HfVOsAl (F-43m, #216) by DFT-r2SCAN => shear modulus of elasticity 80 GPa, Young's modulus 208 GPa
SrYMgZr2N5 (P3m1, #156) by DFT-r2SCAN => shear modulus of elasticity 80 GPa, Young's modulus 206 GPa
Rh5Ge3 (Pbam, #55) by DFT-r2SCAN => shear modulus of elasticity 61 GPa, Young's modulus 165 GPa
GdFeO3-type YTiO3 by r2SCAN+U => shear modulus of elasticity 76 GPa, Young's modulus 202 GPa
Mn2Fe3Ge (P63/mmc, #194) by DFT-r2SCAN => shear modulus of elasticity 77 GPa, Young's modulus 191 GPa
TiNbVAl (F-43m, #216) by DFT-r2SCAN => shear modulus of elasticity 67 GPa, Young's modulus 172 GPa
KMnO2 (Cmcm, #63) by r2SCAN+U => shear modulus of elasticity 20 GPa, Young's modulus 51 GPa
HfTiWAu (P4/nmm, #129) by DFT-r2SCAN => shear modulus of elasticity 48.2 GPa, Young's modulus 132 GPa